Calculated properties

With r²SCAN, we obtain for Cs3RbCd2H8 (P-3m1) a n(H 1s) per atom summed over filled states of 1.6 and a centre of gravity of the occupied H 1s states with respect to the top of the valence band of -1.08 eV. Calculations on HfMoSb4 (Cm) with r²SCAN yield a n(Hf 5d) per atom summed over filled states of 3.2, a hafnium 5d band centre (filled states only, Fermi level at zero) of -2.49 eV, a n(Mo 4d) per atom summed over filled states of 5.5, a molybdenum 4d band centre (filled states only, Fermi level at zero) of -2.49 eV, a n(Sb 5s) per atom summed over filled states of 1.6 and an antimony 5s band centre (filled states only, Fermi level at zero) of -9.64 eV. Calculations on ScRhIn4Ga (P4/mmm) with r²SCAN yield a n(In 5p) per atom summed over filled states of 2.0, an indium 5p band centre (filled states only, Fermi level at zero) of -3.66 eV, a n(Ga 4s) per atom summed over filled states of 1.1, a gallium 4s band centre (filled states only, Fermi level at zero) of -6.35 eV, a n(Ga 4p) per atom summed over filled states of 2.2 and a gallium 4p band centre (filled states only, Fermi level at zero) of -3.38 eV. With r²SCAN, we obtain for Li3Mn2PaSe6 (C2/m) a n(Mn 3d) per atom summed over filled states of 5.3, a centre of gravity of the occupied Mn 3d states with respect to the top of the valence band of -2.91 eV, a n(Pa 6d) per atom summed over filled states of 2.8, a n(Pa 5f) per atom summed over filled states of 1.7, a centre of gravity of the occupied Pa 5f states with respect to the top of the valence band of -1.48 eV and a n(Se 4p) per atom summed over filled states of 4.8. With r²SCAN+rVV10, we obtain for GeTe (Pmmn) a n(Ge 4s) per atom summed over filled states of 1.9, a centre of gravity of the occupied Ge 4s states with respect to the top of the valence band of -7.69 eV, a n(Ge 4p) per atom summed over filled states of 2.2, a n(Te 5s) per atom summed over filled states of 1.8, a centre of gravity of the occupied Te 5s states with respect to the top of the valence band of -11.62 eV and a n(Te 5p) per atom summed over filled states of 4.1. With r²SCAN, we obtain for Zr5ZnSb3 (P63/mcm) a n(Sb 5p) per atom summed over filled states of 3.6 and an antimony 5p band centre (filled states only, Fermi level at zero) of -3.78 eV. Calculations on Pd9AgSb2 (P4/mmm) with r²SCAN yield a n(Pd 4d) per atom summed over filled states of 9.4, a palladium 4d band centre (filled states only, Fermi level at zero) of -2.58 eV, a n(Ag 4d) per atom summed over filled states of 9.8, a silver 4d band centre (filled states only, Fermi level at zero) of -4.15 eV, a n(Sb 5s) per atom summed over filled states of 1.6 and an antimony 5s band centre (filled states only, Fermi level at zero) of -9.82 eV. With r²SCAN, we obtain for Ca3Mg7Pd4 (C2/m) a n(Pd 4d) per atom summed over filled states of 9.7 and a palladium 4d band centre (filled states only, Fermi level at zero) of -3.13 eV. Calculations on Ca2CuZn2As3 (P63/mmc) with r²SCAN yield a n(As 4p) per atom summed over filled states of 4.8 and a centre of gravity of the occupied As 4p states with respect to the top of the valence band of -3.38 eV. With r²SCAN+U, we obtain for NaV(AsO4)(CO3) (P21) a n(V 3d) per atom summed over filled states of 2.9, a centre of gravity of the occupied V 3d states with respect to the top of the valence band of -3.12 eV, a n(C 2p) per atom summed over filled states of 1.4, a centre of gravity of the occupied C 2p states with respect to the top of the valence band of -5.98 eV, a n(As 4s) per atom summed over filled states of 0.5 and a centre of gravity of the occupied As 4s states with respect to the top of the valence band of -9.57 eV. Calculations on Hg2PdF8 (C2/m) with r²SCAN yield a n(Hg 5d) per atom summed over filled states of 9.9, a centre of gravity of the occupied Hg 5d states with respect to the top of the valence band of -3.64 eV, a n(Pd 4d) per atom summed over filled states of 7.5, a centre of gravity of the occupied Pd 4d states with respect to the top of the valence band of -3.36 eV, a n(F 2p) per atom summed over filled states of 5.6 and a centre of gravity of the occupied F 2p states with respect to the top of the valence band of -2.66 eV. Calculations on Hf8In2C3N3 (P-3m1) with r²SCAN yield a n(C 2p) per atom summed over filled states of 3.3, a carbon 2p band centre (filled states only, Fermi level at zero) of -3.46 eV, a n(N 2p) per atom summed over filled states of 4.1 and a nitrogen 2p band centre (filled states only, Fermi level at zero) of -5.94 eV. With r²SCAN, we obtain for Ni6GaGe (P4/mmm) a n(Ge 4s) per atom summed over filled states of 1.5, a germanium 4s band centre (filled states only, Fermi level at zero) of -9.71 eV, a n(Ge 4p) per atom summed over filled states of 3.0 and a germanium 4p band centre (filled states only, Fermi level at zero) of -4.94 eV. With r²SCAN, we obtain for RuZnSn (I4/mmm) a n(Sn 5p) per atom summed over filled states of 2.6 and a tin 5p band centre (filled states only, Fermi level at zero) of -3.58 eV. Calculations on CH4EuNaO7P2 (P21/c) with r²SCAN+rVV10 yield a n(Eu 5d) per atom summed over filled states of 1.1, a centre of gravity of the occupied Eu 5d states with respect to the top of the valence band of -3.34 eV, a n(Eu 4f) per atom summed over filled states of 6.2, a centre of gravity of the occupied Eu 4f states with respect to the top of the valence band of -0.80 eV, a n(H 1s) per atom summed over filled states of 0.5 and a centre of gravity of the occupied H 1s states with respect to the top of the valence band of -5.53 eV. With r²SCAN, we obtain for BaAl2 (P6/mmm) a n(Ba 5p) per atom summed over filled states of 6.0, a barium 5p band centre (filled states only, Fermi level at zero) of -13.66 eV, a n(Al 3p) per atom summed over filled states of 2.6 and an aluminum 3p band centre (filled states only, Fermi level at zero) of -1.66 eV. With r²SCAN, we obtain for Pd5Bi2Sb2 (C2/m) a n(Sb 5s) per atom summed over filled states of 1.7, an antimony 5s band centre (filled states only, Fermi level at zero) of -9.62 eV, a n(Sb 5p) per atom summed over filled states of 3.2 and an antimony 5p band centre (filled states only, Fermi level at zero) of -4.05 eV. Calculations on ordered InBr0.25Cl0.75 (Pmn21) with r²SCAN+rVV10 yield a n(In 5s) per atom summed over filled states of 1.8, a centre of gravity of the occupied In 5s states with respect to the top of the valence band of -2.44 eV, a n(In 5p) per atom summed over filled states of 0.9, a n(Br 4p) per atom summed over filled states of 5.3, a centre of gravity of the occupied Br 4p states with respect to the top of the valence band of -2.66 eV and a n(Cl 3p) per atom summed over filled states of 5.4. Calculations on CaNi4Si4 (I4/m) with r²SCAN yield a n(Ni 3d) per atom summed over filled states of 9.0, a nickel 3d band centre (filled states only, Fermi level at zero) of -2.84 eV, a n(Si 3p) per atom summed over filled states of 3.1 and a silicon 3p band centre (filled states only, Fermi level at zero) of -4.82 eV. With r²SCAN, we obtain for Mg3Pt3Ga2 (P63/mcm) a n(Pt 5d) per atom summed over filled states of 9.3, a platinum 5d band centre (filled states only, Fermi level at zero) of -3.46 eV, a n(Ga 4s) per atom summed over filled states of 1.2, a gallium 4s band centre (filled states only, Fermi level at zero) of -7.29 eV, a n(Ga 4p) per atom summed over filled states of 2.5 and a gallium 4p band centre (filled states only, Fermi level at zero) of -4.44 eV. Calculations on Sc2C (R-3m) with r²SCAN yield a n(Sc 3d) per atom summed over filled states of 1.7, a scandium 3d band centre (filled states only, Fermi level at zero) of -1.89 eV, a n(C 2p) per atom summed over filled states of 3.5 and a carbon 2p band centre (filled states only, Fermi level at zero) of -2.37 eV. Calculations on C15H10ClNO2 (P-1) with r²SCAN+rVV10 yield a n(C 2p) per atom summed over filled states of 2.7, a centre of gravity of the occupied C 2p states with respect to the top of the valence band of -4.86 eV, a n(H 1s) per atom summed over filled states of 0.7, a centre of gravity of the occupied H 1s states with respect to the top of the valence band of -5.60 eV, a n(O 2p) per atom summed over filled states of 4.6 and a centre of gravity of the occupied O 2p states with respect to the top of the valence band of -3.81 eV. With r²SCAN+rVV10, we obtain for C15H17FeI2N2O3 (P-1) a n(N 2p) per atom summed over filled states of 3.5, a centre of gravity of the occupied N 2p states with respect to the top of the valence band of -5.28 eV, a n(H 1s) per atom summed over filled states of 0.7, a centre of gravity of the occupied H 1s states with respect to the top of the valence band of -6.06 eV, a n(Fe 3d) per atom summed over filled states of 5.8 and a centre of gravity of the occupied Fe 3d states with respect to the top of the valence band of -4.11 eV. With r²SCAN, we obtain for TiCoRhCu (Pmmm) a n(Cu 3d) per atom summed over filled states of 9.6 and a copper 3d band centre (filled states only, Fermi level at zero) of -3.54 eV.